When Si* + WOCl4* → SiCl* + WOCl3* on Si-terminated tetragonal WSi2(112) is calculated with rev-vdW-DF2 (remark: the saddle has no imaginary mode on a rigid slab; the barrier may be far too high, as the path may not begin at the reactant's lowest pose), the TS W···Cl distance (bond cleavage) is 2.50 angstrom, the Cl-Si separation at the saddle point for the nascent bond is 2.37 angstrom, the net atomic Bader charges summed over the adsorbate in the transition state is -1.38 e and the ΔE_ZPE‡ for the forward reaction is -0.01 eV.
We ran rev-vdW-DF2 on the bond scission of adsorbed WCl5 that gives WCl4* and Cl* on tungsten (110) (remark: it probably has a faster way to split) and found that its TS W···Cl distance (bond cleavage) is 2.78 angstrom, its magnitude of the imaginary frequency at the transition state in the rigid-slab approximation is 93 cm⁻¹, its net atomic Bader charges summed over the adsorbate in the transition state is -1.62 e and its ΔE_ZPE‡ for the forward reaction is -0.01 eV.